Compound & Symmetry & Case & Method & Remark & Half-trace of the in-plane stress tensor (compression negative) [GPa] \\
\hline
Ga$_{5}$BAs$_{6}$ & P3m1 & +3% biaxial strain in the (10-10) plane & DFT (PBEsol) & - & 4.274 \\
W3MoO12 & I4mm & +1% biaxial strain in the (001) plane & DFT (PBEsol) & - & 4.548 \\
SnWO$_{5}$ & Pmn2$_{1}$ & -3% biaxial strain in the (001) plane & DFT (PBE) & - & -8.412 \\
In2Ga3AlAs6 & Cm & +1.5% biaxial strain in the (001) plane, other dimensions held & DFT (PBEsol) & - & 2.050 \\
Bi$_{2}$Se & P$\bar{3}$m1 & +1% biaxial strain in the (10-10) plane & DFT (PBE) & - & 0.476 \\
InGaO$_{3}$ & R$\bar{3}$ & +3.6% biaxial strain in the (0001) plane, other dimensions held & DFT (PBE) & - & 13.22 \\
Sn$_{5}$SiGe$_{6}$ & P3m1 & -3% biaxial strain in the (11-20) plane, other dimensions held & DFT-LDA & - & -4.995 \\
alpha-Si$_{3}$N$_{4}$ & - & -1.5% biaxial strain in the (0001) plane & DFT (PBE) & - & -7.217 \\
Ge3Si3N8 & R3 & +1% biaxial strain in the (0001) plane & DFT (PBE) & - & 4.825 \\
W$_{2}$MoO$_{9}$ & Cmmm & +3% biaxial strain in the (010) plane, other dimensions held & DFT (PBEsol) & - & 13.12 \\
CuV2O6 & P-1 & +1.5% biaxial strain in the (010) plane, other dimensions held & DFT (PBEsol) & doubtful & 3.206 \\
FeOsBi$_{2}$I$_{2}$ & P2/m & +3% biaxial strain in the (100) plane & DFT (PBEsol) & - & 2.888 \\